Task: estimate the r2SCAN+rVV10 with HSE06 band edges result for an orthorhombic PtSi (101)/tetragonal InGaAs2 (112) [zincblende (110)] stack (remark: this method failed a lab check: a barrier's change between two metals on one substrate).
Answer: barrier height Φ_Bn 0.07 eV and barrier height Φ_Bp 0.49 eV

Q: What does r2SCAN+rVV10 with dielectric-dependent hybrid r2SCAN band edges give for tetragonal Ga2AsP (001) [zincblende (100)]/cubic ZnS (100), coincidence cell 2 (remark: not checked against measurements)?
A: The valence band discontinuity ΔE_v (positive if higher in Ga2AsP) is 1.33 eV and the conduction band discontinuity ΔE_c (positive if higher in Ga2AsP) is -0.79 eV.